Simulation summary

1. AlSbSeTe2 (space group R3m): DFT (LDA) (remark: without LO-TO splitting) maximum zone-center phonon frequency (no LO-TO splitting) 294 cm^-1
2. cubic lanthanum aluminate (space group Pm-3m), +3.38% shear deformation between [001] and [110]: DFT-PBE (remark: without LO-TO splitting) maximum zone-center phonon frequency (no LO-TO splitting) 651 cm^-1
3. indium monotelluride (space group P63/mmc): PBEsol+D3 (remark: without LO-TO splitting) maximum zone-center phonon frequency (no LO-TO splitting) 211 cm^-1
4. Ga2AlP3 (space group P3m1), +2% biaxial strain parallel to (0001), zero out-of-plane strain: GFN1-xTB (tight binding) (remark: without LO-TO splitting) maximum zone-center phonon frequency (no LO-TO splitting) 366 cm^-1
5. VNbN2 (space group P-3m1): MACE-MPA-0 (machine-learned potential) (remark: without LO-TO splitting) maximum zone-center phonon frequency (no LO-TO splitting) 482 cm^-1
6. In2Ga4P3As3 (space group P3m1): PET-OMat-S (machine-learned potential) (remark: without LO-TO splitting) maximum zone-center phonon frequency (no LO-TO splitting) 343 cm^-1
7. CdZnSeTe (space group P3m1): Stillinger-Weber (force field) (remark: without LO-TO splitting) maximum zone-center phonon frequency (no LO-TO splitting) 297 cm^-1
8. TiTaRuAl (space group P4mm): PET-OMat-S (machine-learned potential) (remark: without LO-TO splitting) maximum zone-center phonon frequency (no LO-TO splitting) 295 cm^-1